DFT results

crystal; space group; case; theory; remark; principal value of A(⁶⁹Ga) closest to zero [MHz]; intermediate-magnitude principal value of the ⁶⁹Ga hyperfine tensor [MHz]; principal value of A(⁶⁹Ga) with the greatest magnitude [MHz]
hexagonal gallium nitride; -; arsenic–magnesium complex (As(N)–Mg(Ga)), charge 0, spin 1/2, about C3v symmetry, nucleus: Ga with 4 N at 1.93 to 2.00 Å, 4.88 Å from the atom with the most spin, mean of 3 alike; hybrid DFT (HSE06); the isotropic part lacks core polarization; 2.34; -5.85; -5.95
β-gallium oxide; -; beryllium–lithium complex (Be(Ga)–Li(i)), charge +1, spin 1/2, on the Ga site with 4 O at a mean 1.84 Å, about Cs symmetry, nucleus: Ga with 5 O at 1.82 to 1.99 Å and 1 Li at 2.36 Å, 2.35 Å from the atom with the most spin; hybrid DFT (HSE06); the isotropic part lacks core polarization; -85.0; -91.6; -92.2
zincblende gallium arsenide; -; tungsten interstitial (W(i)), charge +3, spin 3/2, about Td symmetry, nucleus: Ga with 4 As at 2.43 to 2.51 Å, 4.73 Å from the atom with the most spin, mean of 12 alike; hybrid DFT (HSE06); the isotropic part lacks core polarization; 1.81; 1.86; 2.95
ordered Hf0.5Zr0.5O2; #7; gallium–nitrogen complex (Ga(Hf)–N(O)), polar orthorhombic phase, Hf and Zr in alternate (001) planes, charge +3, spin 1/2, on the O site with 1 Hf and 2 Zr at a mean 2.11 Å, about C1 symmetry, nucleus: Ga with 4 O at 1.84 to 1.97 Å and 1 N at 1.93 Å, part of the defect, 1.93 Å from the atom with the most spin; hybrid DFT (HSE06); the isotropic part lacks core polarization; 132; 133; 176
zinc-blende GaP; F-43m; N on P's site next to S on P's site, charge 0, spin 1/2, about Cs symmetry, nucleus: Ga with 1 N at 2.05 Å, 2 P at 2.43 to 2.44 Å and 1 S at 2.59 Å, with the most spin; hybrid DFT (HSE06); "this charge is never the stable one; the isotropic part lacks core polarization"; 2195; 2207; 2254